r2SCAN+D3(BJ) predicts that HfSSe (space group No. 156) ((0001)-plane biaxial strain: -3%) has a unit-cell parameter a of 3.571 angstrom, a unit-cell edge length c of 6.112 angstrom, a crystallographic density Dx of 7.124 g cm⁻³, a mean distance to the closest neighbouring atom of 2.553 angstrom, a distance from selenium to the closest atom in its first coordination shell of 2.638 angstrom and a maximum first-shell bond length around selenium of 2.638 angstrom.
r2SCAN predicts that ZrV2TaN4 (space group No. 10) has a DOS near EF (about ±0.2 eV) of 0.627 states/eV per atom, a spin polarisation near the Fermi level of 52.61 % and a highest spin magnetic moment among all atomic sites of 1.850 Bohr magnetons.
r2SCAN gives AgAuAl2O4 (space group No. 187) a unit-cell parameter a of 2.890 angstrom, a unit-cell edge length c of 12.24 angstrom, a crystallographic density Dx of 7.931 g cm⁻³, a mean distance to the closest neighbouring atom of 1.967 angstrom, a distance from aluminum to the closest atom in its first coordination shell of 1.916 angstrom and a maximum first-shell bond length around aluminum of 1.921 angstrom.
PBEsol gives Nb2FeMn (space group No. 225) an incompressibility of 227 GPa.
TM gives Mo2RuAg (space group No. 99) (remark: doubtful: it includes the strain energy of another functional's geometry) a heat of formation of 0.42 eV atom⁻¹.
r2SCAN+rVV10 predicts that AuCu (space group No. 221) has a DOS near EF (about ±0.2 eV) of 0.271 states/eV per atom and an average Fermi velocity of 13.12 10⁵ m/s.
optPBE-vdW predicts that Sb4Se3 (space group No. 166) (P = 2 GPa) has a mean atomic volume of 28.2 Å3/atom.
PBEsol gives In5As2Sb3 (space group No. 44) ((001)-plane biaxial strain: -3%) a mean atomic volume of 31.0 Å3/atom.